First-principles data

Task: estimate the DFT-PBEsol result for L10 NiFe [No. 123] (+3% uniaxial deformation along [001], cell otherwise fixed).
Answer: average DOS within approximately ±0.2 eV of the Fermi level 0.641 states/eV per atom, mean Fermi velocity ⟨v_F⟩ 4.473 10⁵ m/s, spin polarization ratio near the Fermi energy -36.95 %, largest atomic spin magnetic moment 2.594 μB, E_strain 9.137 meV per atom and longitudinal stress in uniaxial tension (+) or compression (−) 9.234 GPa
As measured, unstrained Fe0.5Ni0.5 (alloy, Fm-3m) has an ordered moment of 2.54 μB (single crystal, for Fe, 300 K, disordered, neutron scattering).

Q: What does rev-vdW-DF2 give for WMo3S4Se4 [P3m1] (+1.8% shear strain between [11-20] and [1-100])?
A: The computed bandgap energy is 0.20 eV.